Simulation summary

[LAK on r2SCAN geometries] bulk GaP (F-43m) in which 3.12% of the gallium sites are occupied by zinc (impurity density 7.7×10²⁰ cm⁻³), regularly spaced neutral dopants, constrained to the pristine r2SCAN cell, no SO coupling (remark: the same calculation in HSE06 missed its lab check): computed Eg(doped) − Eg(undoped), taken between host-like band edges = -0.034 eV